Within r2SCAN, CuMnHf₄ in P4/mmm is found to have a ΔHf of -0.1 eV atom⁻¹.

Within r2SCAN, Al₃CuRh₂Zr₂Hf in Amm2 is found to have a ΔHf of -0.8 eV atom⁻¹.

Within r2SCAN+rVV10, C₈H₁₄O₄ in P2₁/c is found to have a ΔHf of -0.5 eV atom⁻¹.

V₂GdPmO₈ in I4̄m2 was studied in r2SCAN, where its ΔHf equals -3.3 eV atom⁻¹.

MoGaMgO₄ in Imma was studied in r2SCAN+U, where its ΔHf equals -2.4 eV atom⁻¹.

GdGaO₃ (gadolinium orthogallate) in R3̄c was studied in r2SCAN, where its ΔHf equals -2.9 eV atom⁻¹.

Be₂ZnBaO₄ in P6̄2c was studied in r2SCAN, where its ΔHf equals -2.6 eV atom⁻¹.

Within r2SCAN, ordered Ba₀.₅Sr₀.₅In₃ in Pmm2 is found to have a ΔHf of -0.5 eV atom⁻¹.